Calculated properties

We ran DFT-r2SCAN on Sc3B2N4 in #2 and found that its atomic volume is 10.1 A^3/atom.